Calculated properties

Crystal	Symmetry	Functional	Remark	Energy relative to the composition-weighted average of Hf₂Fe₂IrRhAl₂ and Hf₂Fe₂IrRhIn₂ in their P4̄m2 forms [meV per atom]
Hf₄Fe₄Ir₂Rh₂AlIn₃	Fmm2, orthorhombic	TPSS	doubtful: it includes the strain energy of another functional's geometry	2.075